DFT results

With DFT-PBEsol, we obtain for an Al atom occupying a Si lattice site (site 3 of 3) in TaSiC$_2$ (P3m1, no. 156) (on 1 of 9 sublattice sites) a substitution energy of -0.26 eV.

With MACE-MPA-0 (machine-learned potential), we obtain for a Ge atom occupying an Al lattice site in Cu$_2$GaAlO$_4$ (P$\bar{3}$m1, no. 164) (biaxial ε$_∥$ = -1.2% on (0001), doping level 1/4) a substitution energy of 4.39 eV.

Calculations on a C atom occupying a N lattice site (next to 6 Zr) in HfZr$_3$N$_4$ (Pm$\bar{3}$m, no. 221) (on 1 of 32 sublattice sites) with MACE-MPA-0 (machine-learned potential) yield a substitution energy of 1.22 eV.

With DFT-r2SCAN, we obtain for a Cl atom occupying a S lattice site (site 1 of 3) in NbSn$_2$S$_6$ (P$\bar{3}$m1, no. 164) (on 1 of 24 sublattice sites) (remark: doubtful: it includes the strain energy of another functional's geometry) a substitution energy of -0.03 eV.

Calculations on a Zn atom occupying a B lattice site (site 4 of 4) in AlB$_4$N$_4$P (R3m, no. 160) (on 1 of 16 sublattice sites) with PET-OMAD-S (machine-learned potential) yield a substitution energy of 3.26 eV.

With PET-OMAD-S (machine-learned potential), we obtain for Hg substituting for Sb in Bi3SbSeTe5 (P1) (1 in 4) (remark: doubtful: it includes the strain energy of another functional's geometry) a substitution energy of 0.29 eV.

With MACE-MPA-0 (machine-learned potential), we obtain for a N atom occupying a S lattice site in CdZnSSe (P3m1, no. 156) (ε$_{biaxial}$ = -1%, strain plane (0001) in the ordered-cell basis, doping level 1/9) a substitution energy of 2.62 eV.

With PET-OMat-S (machine-learned potential), we obtain for Pb substituting for In in wurtzite InP (P63mc) (1 in 18) a substitution energy of 1.24 eV.

With PET-OMat-S (machine-learned potential), we obtain for a Co atom occupying a Ni lattice site in NiFeSb (R3m, no. 160) (on 1 of 8 sublattice sites) (remark: doubtful) a substitution energy of -0.10 eV.

With MACE-MPA-0 (machine-learned potential), we obtain for a P atom occupying an O lattice site in rutile ruthenium dioxide (on 1 of 16 sublattice sites) a substitution energy of 2.12 eV.

Calculations on a vanadium atom occupying a Ti lattice site in TiAu$_2$ (I4/mmm, no. 139) (on 1 of 9 sublattice sites) with MACE-MPA-0 (machine-learned potential) yield a substitution energy of 1.33 eV.

With DFT-PBEsol, we obtain for Mn substituting for Cr in Mo3CrN4 (P-6m2) (1 in 4) a substitution energy of 0.83 eV.

Calculations on As substituting for S (site 1 of 2) in Ga2SeS (R3m) (1 in 8) with MACE-MPA-0+D3(BJ) (machine-learned potential) yield a substitution energy of 1.65 eV.

Calculations on a Co atom occupying a Cu lattice site in Al$_2$Cu (P$\bar{3}$m1, no. 164) (on 1 of 9 sublattice sites) with TPSS (remark: doubtful: it includes the strain energy of another functional's geometry) yield a substitution energy of -0.30 eV.

Calculations on an In atom occupying a Sn lattice site in ilmenite-type magnesium metastannate (R$\bar{3}$, no. 148) (on 1 of 8 sublattice sites) with PET-OMat-S (machine-learned potential) yield a substitution energy of 1.60 eV.

With revTPSS, we obtain for a Sb atom occupying a Ge lattice site (site 2 of 2) in HfZrGe$_2$O$_8$ (C2, no. 5) (on 1 of 4 sublattice sites) (remark: doubtful: it includes the strain energy of another functional's geometry) a substitution energy of 2.24 eV.

With rev-vdW-DF2, we obtain for W substituting for V in SbVSe4 (P-6m2) (under +2% of biaxial strain in the (0001) plane (on the ordered crystal's own axes), 1 in 4) a substitution energy of 0.86 eV.

Calculations on an Al atom occupying a Sc lattice site in LuSc$_2$F$_9$ (Cmmm, no. 65) (on 1 of 4 sublattice sites) with PET-OMat-S (machine-learned potential) yield a substitution energy of 2.05 eV.

Calculations on a Te atom occupying a Sb lattice site in KCdSb (P4/nmm, no. 129) (on 1 of 8 sublattice sites) with TPSS (remark: doubtful: it includes the strain energy of another functional's geometry) yield a substitution energy of -0.58 eV.

Calculations on an Ag atom occupying a Pd lattice site in kotulskite (palladium monotelluride) (P6$_3$/mmc, no. 194) (on 1 of 16 sublattice sites) with r2SCAN+rVV10 (remark: doubtful: it includes the strain energy of another functional's geometry) yield a substitution energy of 0.71 eV.

Calculations on a Co atom occupying a Rh lattice site in YRh$_2$Si$_2$ (I4/mmm, no. 139) (on 1 of 10 sublattice sites) with MACE-MPA-0 (machine-learned potential) yield a substitution energy of 0.86 eV.

Calculations on a Cd atom occupying an Al lattice site in CoCuAl (F$\bar{4}$3m, no. 216) (on 1 of 8 sublattice sites) with DFT-PBEsol yield a substitution energy of 1.39 eV.

With DFT (LDA), we obtain for a Si atom occupying a Ga lattice site in GaAlP$_2$ (P$\bar{4}$m2, no. 115) (on 1 of 8 sublattice sites) (remark: doubtful: it includes the strain energy of another functional's geometry) a substitution energy of 1.18 eV.

With SevenNet-0 (machine-learned potential), we obtain for Zn substituting for In in Sc6CdIn (P-6m2) (1 in 6) a substitution energy of 0.78 eV.

Calculations on a Sr atom occupying a Ba lattice site in Ba$_3$N (P6$_3$/mcm, no. 193) (on 1 of 18 sublattice sites) with DFT-PBE yield a substitution energy of 0.00 eV.

Calculations on As substituting for Ge (site 4 of 4) in Ge4Si (C2/m) (1 in 24) with PET-OMat-S (machine-learned potential) yield a substitution energy of 0.21 eV.

Calculations on a P atom occupying a C lattice site in HfZr$_3$CN$_3$ (P3m1, no. 156) (on 1 of 4 sublattice sites) with DFT-r2SCAN yield a substitution energy of 1.15 eV.

Calculations on a P atom occupying a N lattice site (next to 3 Al and 1 Ga) in GaAlN$_2$ (P3m1, no. 156) (on 1 of 18 sublattice sites) with SevenNet-0+D3(BJ) (machine-learned potential) yield a substitution energy of 4.44 eV.

With SevenNet-0 (machine-learned potential), we obtain for a Sn atom occupying an In lattice site (site 2 of 2) in ScAlIn$_2$N$_4$ (P2/m, no. 10) (ε$_{biaxial}$ = -1%, strain plane (001) in the ordered-cell basis, doping level 1/8) a substitution energy of 0.72 eV.

Calculations on P substituting for Se in PbCdSeTe (R3m) (1 in 7) with DFT-PBEsol yield a substitution energy of 1.39 eV.

With PET-MAD-S 1.6 (machine-learned potential), we obtain for a Cl atom occupying a S lattice site in Pt$_2$SSe$_3$ (P3m1, no. 156) (on 1 of 4 sublattice sites) (remark: doubtful: it includes the strain energy of another functional's geometry) a substitution energy of 0.12 eV.

Calculations on a Br atom occupying a Se lattice site (site 4 of 7) in Hf$_4$Se$_7$Te (Pm, no. 6) (on 1 of 14 sublattice sites) with PBE+D3(BJ) yield a substitution energy of -0.19 eV.